Calculated properties

BaPd<sub>2</sub>AuP (P4/nmm) by r2SCAN meta-GGA => interband contribution to ε<sub>2</sub> at 0.5 eV 36, interband contribution to ε<sub>2</sub> at 0.75 eV 28, interband contribution to ε<sub>2</sub> at 1 eV 20, interband contribution to ε<sub>2</sub> at 1.25 eV 16, interband contribution to ε<sub>2</sub> at 1.5 eV 15, interband contribution to ε<sub>2</sub> at 2 eV 15
PtCrGeO<sub>6</sub> (P4<sub>2</sub>nm) by r²SCAN+SOC => orbital contribution to the Pt magnetic moment with spins oriented along the c axis 0.000 μB, orbital contribution to the Cr magnetic moment with spins oriented along the c axis -0.041 μB, Pt orbital moment for magnetization along the a axis 0.006 μB, Cr orbital moment for magnetization along the a axis -0.037 μB
BaYZn<sub>2</sub> (P4/mmm) by r2SCAN meta-GGA => formation energy -0.25 eV per atom
CsAgPaTe<sub>4</sub> (P2<sub>1</sub>/m) by r²SCAN+rVV10 => Bader partial charge averaged over Cs sites 0.76 e, Bader partial charge averaged over Ag sites 0.01 e, Bader partial charge averaged over Pa sites 1.87 e, Bader partial charge averaged over Te sites -0.66 e